crystal; space group; functional; result
CmB3O6; C2/c; r²SCAN; "Cm 6d PDOS per atom integrated over occupied states 1.1; occupied Cm 6d band center relative to the VBM -3.61 eV; Cm 5f PDOS per atom integrated over occupied states 7.1; occupied Cm 5f band center relative to the VBM -0.70 eV; per-atom electron population of the occupied B(2p) states 1.1; centroid of the occupied B 2p PDOS (E_VBM = 0) -5.90 eV"
Ag(NH3)CN; Pbcm; r2SCAN+rVV10; "per-atom electron population of the occupied Ag(4d) states 9.7; centroid of the occupied Ag 4d PDOS (E_VBM = 0) -3.34 eV; per-atom electron population of the occupied C(2p) states 2.6; centroid of the occupied C 2p PDOS (E_VBM = 0) -4.06 eV; per-atom electron population of the occupied N(2p) states 4.0; centroid of the occupied N 2p PDOS (E_VBM = 0) -4.87 eV"